Fe3CoN4 (iron cobalt nitride) (P-43m, cubic) by AM05 → calculated VBM–CBM gap 0.0 eV
CuFeS2 (copper iron sulfide) (I-4, tetragonal) by OFR2 → calculated VBM–CBM gap 0.0 eV [expt.: CuFeS2 (chalcopyrite, I-42d): band gap 0.53 eV (298 K)]
Rb3NbO4 (rubidium niobium oxide) (I-42m, tetragonal), +1.5% biaxial strain in the (100) plane by evGW0@r2SCAN → calculated VBM–CBM gap 5.3 eV
Li2Ge2Se3 (C2/m, monoclinic) by LDA → calculated VBM–CBM gap 0.7 eV
InPbSb (indium lead antimonide) (R3m, rhombohedral), on the lattice of InSnSb by HSE06 → calculated VBM–CBM gap 0.0 eV
CGa4Cl6O (R3m, rhombohedral), at 1 GPa by evGW0@PBEsol → calculated VBM–CBM gap 4.7 eV
GeIBr2 (C2/m, monoclinic), at 2 GPa by GW (G₀W₀@r2SCAN) → calculated VBM–CBM gap 4.1 eV
GeSeTe, freestanding sheet, on the lattice of PtSeTe by HSE06 (remark: doubtful: a control may not isolate what it is meant to, or may not be quite as described) → calculated VBM–CBM gap 0.0 eV
LiBa4Ta3O12 (lithium barium tantalum oxide) (Im-3m, cubic) by GW (G₀W₀@r2SCAN) → calculated VBM–CBM gap 4.7 eV
Zr6RuC (P-1), on the lattice of Zr6RuO by HSE06 → calculated VBM–CBM gap 0.0 eV
CdPtF6 (cadmium platinum fluoride) (P-31c, trigonal) by HSE06 → calculated VBM–CBM gap 4.4 eV
Mg2C3 (Pnnm), +2% biaxial strain in the (001) plane by HSE06 → calculated VBM–CBM gap 2.2 eV
Pb3MgSe2Te2 (R3m, rhombohedral), -3% biaxial strain in the (10-10) plane by r²SCAN → calculated VBM–CBM gap 0.9 eV
MgLaYO4 (magnesium lanthanum yttrium oxide) (Aem2, orthorhombic), on the lattice of MgLaScO4 by HSE06 → calculated VBM–CBM gap 5.5 eV
intermetallic Zr4AuCu (I422, tetragonal) by LDA → calculated VBM–CBM gap 0.0 eV
HfWO5 (Pm) by LAK → calculated VBM–CBM gap 1.0 eV
Bi3RuSc2O9 (P-3m1) by HSE06 → calculated VBM–CBM gap 0.0 eV
SiC (silicon carbide) (P3m1, trigonal), +2% biaxial strain in the (11-20) plane by HSE06 → calculated VBM–CBM gap 2.4 eV [expt.: unstrained SiC (6H): band gap 3.0 eV (approximate value)]
intermetallic Ir5Au (P4/mmm, tetragonal) by sX-LDA → calculated VBM–CBM gap 0.0 eV
SO3 (P21/c), -1% uniaxial strain along [001] by HSE06+D3(BJ) → calculated VBM–CBM gap 7.5 eV
Cu3Au-type Cu3Pt, +2% biaxial strain in the (110) plane by LDA → calculated VBM–CBM gap 0.0 eV [expt.: unstrained Cu3Pt (ordered L1_2, Pm-3m): band gap 0 eV (metallic, no gap)]
intermetallic Al4Ru5 (I4/mmm, tetragonal) by PBEsol → calculated VBM–CBM gap 0.0 eV
V3Te2Se4 (Cm, monoclinic), +2% uniaxial strain along [010], other dimensions held by r2SCAN+D3(BJ) → calculated VBM–CBM gap 0.0 eV
Ca2YSe3 (calcium yttrium selenide) (P-3m1, trigonal) by HSE06 → calculated VBM–CBM gap 0.0 eV
orthorhombic tungstic oxide (Pbcn, orthorhombic) by PBEsol0 → calculated VBM–CBM gap 3.5 eV [expt.: WO3 (phase not stated): band gap 2.7 eV (indirect, approximate)]
TiReSe4 (titanium rhenium selenide) (P2/m, monoclinic) by rev-vdW-DF2 → calculated VBM–CBM gap 0.0 eV
InTe2 (indium telluride) (P-3m1, trigonal), +1% biaxial strain in the (10-10) plane, other dimensions held by HSE06 → calculated VBM–CBM gap 0.0 eV
intermetallic RhCo3 (Imm2, orthorhombic) by HSE06 → calculated VBM–CBM gap 0.0 eV
C8H14O4 (P1, triclinic) by HSE06+D3(BJ) (remark: doubtful: the cell may not be fully relaxed) → calculated VBM–CBM gap 6.8 eV
Li4Bi2Al2Se3S5 (P1), on the lattice of Li4Tl2Al2Se3S5 by PBEsol → calculated VBM–CBM gap 1.2 eV
Cd2Hg2S2TeSe (Cm, monoclinic), Cm order by HSE06 → calculated VBM–CBM gap 0.2 eV
intermetallic Sc3Au2Zn4 (C2/m, monoclinic) by r²SCAN → calculated VBM–CBM gap 0.0 eV